Computed values

Task: estimate the r2SCAN meta-GGA result for trigonal MoNb2Zn6 in P-3m1, no. 164.
Answer: formation energy -0.2 eV/atom

Task: estimate the DFT (PBEsol) result for tetragonal Co2LiPd7V2 in P4/mmm, no. 123.
Answer: volume 13 Å³/atom